DFT results

nichromite (NiCr2O4); PBE0 (remark: in its own antiferromagnetic order); magnetic moment 0.00 μB/atom; vs experiment: saturation moment per atom 0.043 μB (spinel)